Compound & Space group & Case & Theory & Formation energy [eV] \\
\hline
hafnium titanium nitride HfTi$_5$N$_5$ & C2/m, #12 & neutral N-site vacancy, N-rich & DFT (r2SCAN) & 3.28 \\
olivine FeMgO$_4$Si & - & neutral Fe-site vacancy, Fe-rich & r2SCAN+U & 3.18 \\
GeO$_6$Ti$_2$ & P$\bar{3}$1m, #162 & neutral O-site vacancy, O-rich & DFT (r2SCAN) & 4.21 \\
silver copper sulfide AgCuS & Pnma, #62 & neutral Cu-site vacancy, Cu-rich & DFT (r2SCAN) & 0.05 \\
gallium aluminum telluride Ga$_2$AlTe$_3$ & C2/m, #12 & neutral Al-site vacancy, Al-rich & r2SCAN+rVV10 & 2.13 \\
2H-LiNbS$_2$ & - & neutral S-site vacancy, S-rich & DFT (r2SCAN) & 3.96 \\
DyTiGe & P4/nmm & neutral Ti vacancy, Ti-rich & DFT (r2SCAN) & 2.46 \\
Ti5Re24 & I-43m & neutral Ti vacancy, Ti-rich & DFT (r2SCAN) & 3.74 \\
calcium tin selenide CaSnSe$_2$ & P4/mmm, #123 & neutral Se-site vacancy, Se-rich & DFT (r2SCAN) & 3.08 \\
Ag$_2$GaInSe$_2$Te$_2$ & C2, #5 & neutral Ag-site vacancy, Ag-rich & r2SCAN+rVV10 & 0.51 \\
ClHoO$_3$Ti & C2/m, #12 & neutral O-site vacancy, O-rich & DFT (r2SCAN) & 5.71 \\
AsPdSe & P2$_1$3, #198 & neutral Se-site vacancy, Se-rich & DFT (r2SCAN) & 1.60 \\
cesium gallium phosphide CsGaP & Immm, #71 & neutral Ga-site vacancy, Ga-rich & DFT (r2SCAN) & 1.99 \\
lead zirconium oxide PbZrO$_4$ & P2/c, #13 & neutral Zr-site vacancy, Zr-rich & DFT (r2SCAN) & 15.37 \\
B$_{12}$Na$_2$Ni$_2$O$_{21}$ & C2/c, #15 & neutral O-site vacancy, O-rich & DFT (r2SCAN) & 5.84 \\
AgC$_2$LaO$_6$ & C2/c, #15 & neutral O-site vacancy, O-rich & hybrid DFT (HSE06) & 3.83 \\